First-principles data

TS for inward diffusion of B at Rh(111), 1.8 B/nm², most stable subsurface site at depth ≤ 2.15 Å ↔ most stable site at depth 2.15–4.3 Å / rev-vdW-DF2 / lower frequency of the two B modes orthogonal to the reaction coordinate in a rigid host 827 cm⁻¹ / B vib. freq. (fixed host, higher of 2 modes ⊥ to path) 829 cm⁻¹